| Compound | System | Functional | Remark | Result |
|---|---|---|---|---|
| Cl substituting for Co at the coincidence interface of Si-terminated CoSi2(111) with Ru(0001) | substituting on the most open Co site, one solute atom per 0.86 nm², matched at 7:13 surface cells, rotated by 5.2°, Ru strained by 2% and 2% | r2SCAN | not checked against measurements; an idealized interface, with no sites tried inside the Ru | energy of the segregated solute minus that of the solute on a substitutional site in bulk CoSi2 -1.00 eV |
| Si-for-Co substitution at the fluorite CoSi2 Σ3 (112)[1-10] STGB | substituting for Co 1.1 Å from the boundary plane, one antisite atom per 1.04 nm² | r2SCAN | not checked against measurements | energy of the segregated solute minus that of the solute on a substitutional site in bulk CoSi2 -0.46 eV |
| Si substituting for Co at the coincidence interface of Si-terminated CoSi2(111) with bcc Ta(110) | one antisite atom per 1.22 nm², matched at 5:8 surface cells, rotated by 24.7°, Ta strained by 0.5% and -1.5% | RPBE | not checked against measurements; an idealized interface, with no sites tried inside the Ta | ΔE_seg for the lowest-energy segregation site, bulk CoSi2 substitutional reference (negative = attractive) -0.15 eV |
| Si substituting for Co at the coincidence interface of Si-terminated CoSi2(111) with Ta-terminated WC-type TaN(0001) | substituting on the most compressed Co site, one antisite atom per 0.86 nm², matched at 7:12 surface cells, rotated by 10.9°, TaN strained by -2.2% and -2.2% | r2SCAN | not checked against measurements; an idealized interface, with no sites tried inside the TaN | energy of the segregated solute minus that of the solute on a substitutional site in bulk CoSi2 0.50 eV |
| substitution of Si by Cl at the coincidence interface formed by the Si-terminated (111) surface of CoSi2 and the (0001) surface of Ti | substituting on the most open Si site, one solute atom per 0.86 nm², matched at 7:12 surface cells, rotated by 10.9°, Ti strained by -2.2% and -2.2% | r2SCAN | not checked against measurements; an idealized interface, with no sites tried inside the Ti; the partner has distorted; the host has moments that may be an artifact; the interface was relaxed in a higher electronic state | energy of the segregated solute minus that of the solute on a substitutional site in bulk CoSi2 0.10 eV |
| Ti substituting for Si at the coincidence interface of Si-terminated CoSi2(111) with β-Si3N4(0001) | one solute atom per 0.49 nm², matched at 4:1 surface cells, rotated by 0°, Si3N4 strained by -1.2% and -1.2% | RPBE | not checked against measurements; an idealized interface, with no sites tried inside the Si3N4 | ΔE_seg for the lowest-energy segregation site, bulk CoSi2 substitutional reference (negative = attractive) -0.20 eV |
| S substituting for Si at the coincidence interface of Si-terminated CoSi2(111) with two sheets of graphene | substituting on the most open Si site, one solute atom per 1.10 nm², matched at 3:7 surface cells, rotated by 10.9°, graphene strained by 0.1% and 0.1% | r²SCAN+rVV10 | not checked against measurements; an idealized interface, with no sites tried inside the graphene | energy of the segregated solute minus that of the solute on a substitutional site in bulk CoSi2 -1.92 eV |
| cobalt substituted for silicon at the coincidence interface joining the silicon-terminated (111) faces of CoSi2 and 3C-SiC | substituting on the most compressed Si site, one antisite atom per 1.10 nm², matched at 9:13 surface cells, rotated by 13.9°, SiC strained by 1.5% and 1.5% | r2SCAN | not checked against measurements; an idealized interface, with no sites tried inside the SiC; the antisite atom relaxes over 1 Å off that site | energy of the segregated solute minus that of the solute on a substitutional site in bulk CoSi2 0.72 eV |
| S substituting for Co at the coincidence interface of Si-terminated CoSi2(111) with N-terminated wurtzite AlN(000-1) | substituting for Co 1.5 Å from the interface plane, one solute atom per 1.10 nm², matched at 9:13 surface cells, rotated by 13.9°, AlN strained by 0.7% and 0.7% | r2SCAN | not checked against measurements; an idealized interface, with no sites tried inside the AlN | energy of the segregated solute minus that of the solute on a substitutional site in bulk CoSi2 0.09 eV |